Simulation summary

Cd2InSbO6 in R3 | optPBE-vdW | bulk modulus: 138 GPa
Cr3Si in Pm-3n, +3% biaxial strain in the (001) plane | HSE | density of states within about 0.2 eV of the Fermi level: 0.442 states/eV per atom
AlBN2 in R3m | DSH | theoretical band gap: 5.19 eV
PdZr2Si2 in Immm | SevenNet-0 (machine-learned potential) | shear modulus (Hill average): 57.02 GPa | Young's modulus (Hill average): 152.6 GPa | energy relative to the C2/m structure: -14.76 meV/atom | Poisson's ratio (Hill average): 0.338 | longitudinal speed of sound in a polycrystal: 5.903 km/s | transverse speed of sound in a polycrystal: 2.923 km/s
Zn2CaSrCl8 in I-4 | PET-OMat-S (machine-learned potential) | volume: 25.3 Å³ per atom
alpha-cristobalite AlPO4 | HSE06@PBE | theoretical smallest direct gap: 7.492 eV
ordered Zr0.5Ti0.5Co in Fm-3m, -2.4% biaxial strain in the (111) plane, other dimensions held | WC | net magnetic moment: 0.33 μB per atom
Tl2AsBi in I-42d, -1.2% biaxial strain in the (110) plane | SG4 | density of states within about 0.2 eV of the Fermi level: 0.173 states/eV per atom